Computed values

Crystal, Space group, Method, Result
monoclinic Mn₂FeCo₃Si₆, C2/m, DFT (PBEsol), mean nearest-neighbour (NN) distance of manganese for a coordination number of 8 2.378 angstrom; mean nearest-neighbour (NN) distance of iron for a coordination number of 8 2.381 angstrom
orthorhombic MnFeAl₃, Cmcm, DFT (PBEsol), mean nearest-neighbour (NN) distance of manganese for a coordination number of 8 2.485 angstrom
Nb3Ru6MnFe2, Immm, r2SCAN meta-GGA, mean nearest-neighbour (NN) distance of manganese for a coordination number of 8 2.693 angstrom